Compound, Space group, Theory, K_0 [GPa], expt.
rhombohedral InCr₂W₂O₃F₉, "R32, #155", r2SCAN+U, 73, -
Li14Cu2Os7Ta9O48, R3, r2SCAN+U, 162, -
orthorhombic Cr₂ZrGeS₆, "Fdd2, #43", r2SCAN+rVV10, 60, -
rhombohedral NiScGa₂S₅, "R3m, #160", r2SCAN+rVV10, 48, -
cubic NaCdBi, "F4̄3m, #216", r2SCAN+rVV10, 34, -
trigonal Li₂Mn₂Te₃, "P3̄m1, #164", r2SCAN+rVV10, 23, -
MgSb2S4, Fd-3m, r2SCAN, 62, -
NaBiTc2O6, Pmn21, r2SCAN+rVV10, 189, -
monoclinic Dy₂Mo₃Si₄, "P2₁/c, #14", r2SCAN, 166, -
hexagonal Ti₃V₂MoB₁₂, "P6/mmm, #191", r2SCAN, 282, -
monoclinic CrTa₁₇N₉, "Cm, #8", r2SCAN, 288, -
orthorhombic MnPt₂B, "Cmcm, #63", r2SCAN, 188, -
Nb2VS4, Pnnm, r2SCAN, 102, -
cubic Cs₂HgS, "Fm3̄m, #225", r2SCAN+rVV10, 20, -
tetragonal MgGa₂SiP₄, "I4̄2m, #121", r2SCAN, 83, -
monoclinic Ca₂RuTcO₆, "P2₁/c, #14", r2SCAN, 190, -
tetragonal LiTi₂Fe₂Rh₄Sn₃, "I4/mmm, #139", r2SCAN, 147, -
hexagonal MoSi₂As₄, "P6₃/mmc, #194", r2SCAN+rVV10, 49, -
monoclinic CuNi₂O₄, "C2/c, #15", r2SCAN+U, 153, -
orthorhombic Ti₄Mn₅NiSi₂, "Amm2, #38", r2SCAN, 115, -
cubic Mn₂CuIn, "F4̄3m, #216", r2SCAN, 93, -
hexagonal lithium oxide (Li₂O), "P6̄2m, #189", r2SCAN, 90, "Li2O (anti-fluorite, Fm-3m): bulk modulus = 90 GPa"
trigonal Hf₂MoC₃, "P3̄m1, #164", r2SCAN, 280, -
NaV(PO4)F, Pna21, r2SCAN+U, 56, -
cubic Ti₂CrPt, "Fm3̄m, #225", PBEsol, 206, -
V2Fe2C, P4/nmm, r2SCAN, 183, -
cubic Gd₃RuO₆, "Ia3̄, #206", r2SCAN, 151, -
trigonal Ti₃Ta₂N₄, "P3̄m1, #164", r2SCAN, 293, -
orthorhombic Fe₂OsO₆, "Pbcn, #60", r2SCAN+U, 204, -
VGa, P4/mmm, r2SCAN, 134, -
tetragonal Co₂PdBi₂, "I4/mmm, #139", r2SCAN, 101, -
tetragonal ordered Hg₀.₅Zn₀.₅I, "I4̄m2, #119", r2SCAN, 10, -